Computed values

According to PBEsol ΔSCF on r²SCAN+rVV10 geometries, an N atom (in C8H25HfN4; bonded to H, 2 C and Hf; donating an H bond to O) of reacted Hf(NMe2)4 (turned into C8H25HfN4 (with H from the slab, on N and O)) on monoclinic HfO₂(001) after amination, with bridge-bonded NH₂ at 3.8 nm⁻² and bridge-bonded OH at 3.8 nm⁻² (coverage = 0.95/nm2) (remark: not checked against measurements; the surface is metastable, as it has a lower form; other products may be lower) has a core-level N 1s binding-energy shift (relative to N bonded to 2 C and Hf in gaseous Hf(NMe2)4) of 0.84 eV.
At the HSE06 ΔSCF level, an N atom (bonded to 1 Si at 1.68 Å and 3 Ga at 2.05 to 2.07 Å; bonded to the added Si; 1.4 Å into the GaN from the interface at the Ga face (0001) of GaN) at a Ga dangling bond (backed by three N) with Si in place of the Ga (charge +2; 1.3 Å into the GaN from the interface at the Ga face (0001) of GaN) in a stack of slab of GaN with SiO₂-covered polar faces (remark: atoms' shifts narrowly missed their lab check; one small model of the interface) shows a core-level N 1s binding-energy shift (relative to the mean line inside the GaN without the defect) of 1.52 eV.
According to PBEsol ΔSCF on HSE06 geometries, an N atom (bonded to 1 H at 1.02 Å and 2 Si at 1.75 to 1.89 Å; 3.5 Å from the defect's centre; 1.9 Å into the amorphous Si3N4 from the interface at the N face (000-1) of GaN) at an N vacancy (charge -1; 5.3 Å into the amorphous Si3N4 from the interface at the N face (000-1) of GaN) in a stack of slab of GaN with Si₃N₄-covered polar faces (remark: atoms' shifts narrowly missed their lab check; one small model of the interface; includes this model's interface dipole) has a core-level N 1s binding-energy shift (relative to the mean line inside the GaN without the defect) of -0.22 eV, an initial-state part of the N 1s shift (relative to the mean line inside the GaN without the defect) of -0.87 eV and a final-state (screening) part of the N 1s shift (relative to the mean line inside the GaN without the defect) of 0.65 eV.
At the PBEsol ΔSCF on HSE06 geometries level, an N atom (bonded to 3 Si at 1.73 to 1.74 Å; 2.8 Å from the defect's centre; 3.7 Å into the amorphous Si3N4 from the other interface) at an N vacancy (charge 0; spin moment 1 μB; 4.3 Å into the amorphous Si3N4 from the interface) in a stack of Si₃N₄/Si(001) (remark: atoms' shifts narrowly missed their lab check; one small model of the interface; the mean of any spin-split line) shows a core-level N 1s binding-energy shift (relative to the mean line inside the amorphous Si3N4 without the defect) of 0.05 eV.
According to PBEsol ΔSCF on HSE06 geometries, an N atom (bonded to 1 H at 1.00 Å and 2 Si at 1.67 to 1.73 Å; bonded to the added H; 3.9 Å into the amorphous Si3N4 from the interface at the N face (000-1) of Al0.25Ga0.75N) at interstitial H (charge +1; 4.7 Å into the amorphous Si3N4 from the interface at the N face (000-1) of Al0.25Ga0.75N) in a stack of slab of Al₀.₂₅Ga₀.₇₅N with Si₃N₄-covered polar faces (remark: atoms' shifts narrowly missed their lab check; one small model of the interface) has a core-level N 1s binding-energy shift (relative to the same atom without the defect) of 0.70 eV, an initial-state part of the N 1s shift (relative to the same atom without the defect) of 0.22 eV and a final-state (screening) part of the N 1s shift (relative to the same atom without the defect) of 0.48 eV.
According to PBEsol ΔSCF on r²SCAN+rVV10 geometries, an N atom (in C8H21N3Ta; bonded to 2 C and Ta) of the adsorbed product of the step N-Ta(NtBu)(NEt2)2* + NH3 → N-Ta(NtBu)(NH2)(NEt2)* + HNEt2 (earlier: Ta(NtBu)(NEt2)3 binds at N-H and loses NEt2 as HNEt2) on β-Si₃N₄(0001) surface with 6.0 NH₂ and 6.0 NH groups per nm² (coverage = 0.67/nm2) (remark: not checked against measurements; the product may have lower forms) has a core-level N 1s binding-energy shift (relative to N bonded to 2 C and Ta in gaseous Ta(NtBu)(NEt2)3) of -0.68 eV.
According to PBEsol ΔSCF on r²SCAN+rVV10 geometries, an N atom (in a molecule with no bond to the surface; bonded to 2 C and Ta; N-C 1.44 to 1.45 Å, N-Ta 2.04 Å; one of 4 alike) of intact adsorbed Ta(NMe2)5 on bare, unpassivated (110) NiAl (coverage = 1.08/nm2) (remark: not checked against measurements; the hole is probably overscreened in this small cell) has a core-level N 1s binding-energy shift (relative to N bonded to 2 C and Ta in gaseous Ta(NMe2)5, a mean over 4 such atoms, after adding the adsorbate-free surface's work function) of -0.39 eV.
At the r²SCAN ΔSCF on r²SCAN+rVV10 geometries level, an N atom (in C4H12NSi; bonded to 2 C and Si) of the adsorbed product of the step Si-H* + SiH2(NEt2)2 → Si-SiH2(NEt2)* + HNEt2 on H:Si₀.₅Ge₀.₅(100)-(2×1) with both atoms of every dimer singly H-terminated (coverage = 0.82/nm2) (remark: not checked against measurements; one random arrangement of the alloy; the product may have lower forms) shows a core-level N 1s binding-energy shift (relative to N bonded to 2 C and Si in gaseous SiH2(NEt2)2) of -0.78 eV, an initial-state part of the N 1s shift (relative to N bonded to 2 C and Si in gaseous SiH2(NEt2)2) of 0.64 eV and a final-state (screening) part of the N 1s shift (relative to N bonded to 2 C and Si in gaseous SiH2(NEt2)2) of -1.42 eV.
At the PBEsol ΔSCF on r²SCAN+rVV10 geometries level, an N atom (bonded to 2 C and Hf, and to Mo of the surface; one of 3 alike) of intact adsorbed Hf(NEtMe)4 on clean Mo(110) surface (coverage = 0.65/nm2) (remark: not checked against measurements) shows a core-level N 1s binding-energy shift (relative to N bonded to 2 C and Hf in gaseous Hf(NEtMe)4, after adding the adsorbate-free surface's work function) of 0.61 eV.
According to r²SCAN ΔSCF on HSE06 geometries, an N atom (bonded to 4 Ga at 1.91 to 1.97 Å; 2.4 Å from the defect's centre; 4.3 Å into the GaN from the interface at the Ga face (0001) of GaN) at interstitial H (charge -1; 2.9 Å into the GaN from the interface at the Ga face (0001) of GaN) in a stack of pseudomorphic Al₀.₂₅Ga₀.₇₅N layer on a GaN(0001) substrate (remark: atoms' shifts narrowly missed their lab check; one small model of the interface; the alloy is an ordered stand-in) has a core-level N 1s binding-energy shift (relative to the same atom without the defect) of -0.79 eV.
At the HSE06 ΔSCF level, an N atom (bonded to 3 Si at 1.74 to 1.75 Å; 2.8 Å from the defect's centre; 1.4 Å into the amorphous Si4O5N2 from the interface) at a Si dangling bond (backed by three Si, a centre of the Pb family) with N in place of the Si (charge 0; 0.8 Å into the Si from the interface) in a stack of Si4O5N2 on Si(001) (remark: atoms' shifts narrowly missed their lab check; one small model of the interface) shows a core-level N 1s binding-energy shift (relative to the same atom without the defect) of 0.24 eV.
According to r²SCAN ΔSCF on r²SCAN+rVV10 geometries, an N atom (bonded to 2 C and Ta; one of 4 alike) of intact adsorbed Ta(NMe2)5 on a-Al₂O₃ (7.2 OH/nm²) (coverage = 0.45/nm2) (remark: not checked against measurements; one small patch, and a learned potential made the glass; the surface is metastable, as it has a lower form; partly dissociated, with a bond stretched by over 18%; at best metastable, as a reacted form is lower; a bond of the surface opens) has a core-level N 1s binding-energy shift (relative to N bonded to 2 C and Ta in gaseous Ta(NMe2)5, a mean over 5 such atoms) of -0.47 eV, an initial-state part of the N 1s shift (relative to N bonded to 2 C and Ta in gaseous Ta(NMe2)5, a mean over 5 such atoms) of 0.28 eV and a final-state (screening) part of the N 1s shift (relative to N bonded to 2 C and Ta in gaseous Ta(NMe2)5, a mean over 5 such atoms) of -0.75 eV.
At the PBEsol ΔSCF on r²SCAN geometries level, Ga_Al–Hf_Al in wurtzite aluminium nitride (charge +1, atom: N with 2 Al at 1.90 Å, 1 Ga at 1.97 Å and 1 Hf at 2.04 Å, 2.0 Å from the defect) (remark: such values missed their lab check) shows a core-level N 1s binding-energy shift (relative to the perfect crystal) of 0.76 eV.
At the PBEsol ΔSCF on r²SCAN geometries level, an N atom (bonded to 5 Ti at 2.06 to 2.15 Å; 2.5 Å from the defect's centre; 2.1 Å into the electrode from the electrode's outer plane) at Al on Ti's site (0.4 Å outside the electrode's outer plane) in a stack of monoclinic HfO2(010) between TiN(001) electrodes (remark: atoms' shifts narrowly missed their lab check; one small model of the interface; the stack has a lower, rebuilt form) shows a core-level N 1s binding-energy shift (relative to the same atom without the defect) of -0.29 eV, an initial-state part of the N 1s shift (relative to the same atom without the defect) of -0.29 eV and a final-state (screening) part of the N 1s shift (relative to the same atom without the defect) of 0.00 eV.
At the r²SCAN ΔSCF on r²SCAN+rVV10 geometries level, an N atom (bonded to 2 C and Ti, and to Ga of the surface; one of 2 alike) of intact adsorbed Ti(NMe2)4 on bare GaAs(110) (coverage 0.74 per nm²) (remark: not checked against measurements) shows a core-level N 1s binding-energy shift (relative to N bonded to 2 C and Ti in gaseous Ti(NMe2)4) of 0.80 eV, an initial-state part of the N 1s shift (relative to N bonded to 2 C and Ti in gaseous Ti(NMe2)4) of 2.44 eV and a final-state (screening) part of the N 1s shift (relative to N bonded to 2 C and Ti in gaseous Ti(NMe2)4) of -1.64 eV.
At the HSE06 ΔSCF level, an N atom (bonded to 1 H at 1.01 Å and 2 Si at 1.70 to 1.74 Å; 5.1 Å from the defect's centre; 2.9 Å into the amorphous Si3N4 from the other interface) at an N vacancy (charge -3; 5.8 Å into the amorphous Si3N4 from the interface) in a stack of SiO₂ with an underlying Si₃N₄ layer (remark: atoms' shifts narrowly missed their lab check; one small model of the interface; atoms move off their sites; a lower structure may be missing) shows a core-level N 1s binding-energy shift (relative to the mean line inside the amorphous Si3N4 without the defect) of -0.27 eV.
According to PBEsol ΔSCF on r²SCAN+rVV10 geometries, an N atom (in C8H23HfN4; bonded to 2 C and Hf; one of 2 alike) of the adsorbed product of the step O-Hf(NEtMe)3* + Me2NNH2 → O-Hf(NEtMe)2(NHNMe2)* + HNEtMe (earlier: Hf(NEtMe)4 binds at O-H and loses NEtMe as HNEtMe) on α-cristobalite SiO2(101) with 4.9 single silanols per nm² (coverage 0.61 per nm²) (remark: not checked against measurements; the product may have lower forms) has a core-level N 1s binding-energy shift (relative to N bonded to 2 C and Hf in gaseous Hf(NEtMe)4) of -0.14 eV.
At the r²SCAN ΔSCF level, As_N–Be_Ga in wurtzite gallium mononitride [P6₃mc] (charge +1, atom: N with 1 Be at 1.74 Å, 2 Ga at 2.02 Å and 1 As at 2.22 Å, 1.7 Å from the defect) (remark: such values missed their lab check) shows a core-level N 1s binding-energy shift (relative to the perfect crystal) of 0.90 eV, an initial-state part of the N 1s shift (relative to the perfect crystal) of 1.45 eV and a final-state (screening) part of the N 1s shift (relative to the perfect crystal) of -0.55 eV.
According to r²SCAN ΔSCF on r²SCAN+rVV10 geometries, an N atom (bonded to 2 C and Zr) of intact adsorbed ZrCp(NMe2)3 on clean W(110) surface (coverage = 0.88/nm2) (remark: not checked against measurements; partly dissociated, with a bond stretched by over 18%; the hole is probably overscreened in this small cell; a charge-transfer final state, so the main line may lie higher) has a core-level N 1s binding-energy shift (relative to N bonded to 2 C and Zr in gaseous ZrCp(NMe2)3, a mean over 3 such atoms, after adding the adsorbate-free surface's work function) of 0.13 eV and a final-state (screening) part of the N 1s shift (relative to N bonded to 2 C and Zr in gaseous ZrCp(NMe2)3, a mean over 3 such atoms, after adding the adsorbate-free surface's work function) of -1.64 eV.
According to r²SCAN ΔSCF, N_O–Ti_In in bixbyite diindium trioxide [Ia3̄] (charge 0, on the In site with 6 O at 2.13 to 2.23 Å, atom: N with 1 Ti at 1.86 Å and 3 In at 2.22 to 2.25 Å, part of the defect) (remark: such values missed their lab check) has a core-level N 1s binding-energy shift (relative to N on O's site at charge -1) of 0.64 eV, an initial-state part of the N 1s shift (relative to N on O's site at charge -1) of 0.60 eV and a final-state (screening) part of the N 1s shift (relative to N on O's site at charge -1) of 0.04 eV.
According to HSE06 ΔSCF on r²SCAN geometries, B_N–Be_B in h-boron nitride (at the measured lattice, charge +3, atom: N with 4 B at 1.54 to 1.58 Å, 1.5 Å from the defect) (remark: such values missed their lab check) has a core-level N 1s binding-energy shift (relative to the perfect crystal) of 4.56 eV.
At the HSE06 ΔSCF on r²SCAN+rVV10 geometries level, an N atom (bonded to 2 C and Sn; one of 3 alike) of intact adsorbed Sn(NMe2)4 on F-terminated Si(100)-(2×1) (one F per dimer atom) (coverage = 0.85/nm2) (remark: not checked against measurements; at best metastable, as a reacted form is lower) shows a core-level N 1s binding-energy shift (relative to N bonded to 2 C and Sn in gaseous Sn(NMe2)4) of 1.07 eV.